DFT results

r2SCAN+rVV10 gives the (01-15) surface of ordered MgTe0.5Se0.5 (R3m, #160) (remark: may be polar) a surface energy σ of 0.7 J/m2.

r2SCAN+rVV10 gives Cu2HgSiTe2Se2 (C2, #5) a magnetic moment per atom of 0.0 μ_B/atom.

Boltzmann equation in r2SCAN, with As's mass set to 209 gives Al4As2O9 (Pbam, #55) (temperature: 300, mass of: As, mass: 209.0) a share of κ_lat due to interband phonon tunnelling at 300 K (r2SCAN, Boltzmann equation, mass substitution on one element) of 2.98 %, a four-phonon scattering fraction for heat-carrying modes at 300 K from the Boltzmann transport equation with r2SCAN and an altered atomic mass for one element of 2.5 %, a κ-weighted median phonon MFP at 300 K with mass substitution on one element (Boltzmann transport, r2SCAN meta-GGA) of 184.8 nm, a κL along a at 300 K (BTE, r2SCAN, one element's mass modified) of 12.71 W/(m K), a b-direction κph at 300 K from the Peierls–Boltzmann equation at the r²SCAN level, with one element assigned a different atomic mass of 15.11 W/(m K) and a κL along c at 300 K (r2SCAN BTE, mass of one atomic species changed) of 19.99 W/(m K).

HSE06, with r2SCAN's spin-orbit correction predicts that ZrMo2O8 (Pmn21) has a calculated absorber energy bandgap (Eg) in the photodiode of 4.63 eV.